First-principles data

Sr$_3$La$_3$Si$_4$ (C2), neutral silicon monovacancy (site 2 of 3), 30-atom supercell by PBEsol → density of states within about 0.4 eV of the Fermi energy 0.675 states/eV per atom
TaNbRu$_3$Co$_3$ (P$\bar{4}$m2) by LDA → density of states within about 0.4 eV of the Fermi energy 1.146 states/eV per atom